First-principles data

Calculations on Ga7AlP3As5 (space group Cm) with PET-OMAD-S+D3(BJ) (machine-learned potential) yield a B0 of 75 GPa.

With PET-OMat-S (machine-learned potential), we obtain for TiW3N2 (space group Imm2) a B0 of 288 GPa.

Calculations on PdSe2 (palladium diselenide) (space group Pa-3) with MACE-MPA-0 (machine-learned potential) yield a B0 of 69 GPa.

Calculations on AuGaSeTe (space group R3m) with SevenNet-0 (machine-learned potential) yield a B0 of 44 GPa.

Calculations on MoCu (space group R-3m) with EAM (force field) yield a B0 of 102 GPa.

With r2SCAN, we obtain for CsF (cesium fluoride) (space group F-43m) a B0 of 16 GPa. In experiments on CsF (NaCl structure, Fm-3m), the bulk modulus is 23.89 GPa (298 K, from single-crystal elastic constants).

With SevenNet-0+D3(BJ) (machine-learned potential), we obtain for SnGeHf2O8 (space group Cmm2) a B0 of 199 GPa.

With PET-OMAD-S (machine-learned potential), we obtain for ordered In0.5Ga0.5S (space group P4/mmm) a B0 of 67 GPa.

With SevenNet-0 (machine-learned potential), we obtain for FePtMn2 (space group F-43m) a B0 of 144 GPa.

Calculations on VNiSi (space group F-43m) with SevenNet-l3i5 (machine-learned potential) yield a B0 of 265 GPa.

With PBE+D3(BJ), we obtain for ZrSnS4 (space group P-3m1) (in the unit cell of ZrSnSe4) a B0 of 16 GPa.

Calculations on Si (space group Ia-3) with SCC-DFTB (tight binding) yield a B0 of 101 GPa. Experimentally, it has a bulk modulus of 117 GPa (Si-III (bc8), pressure derivative fixed at 5, compression).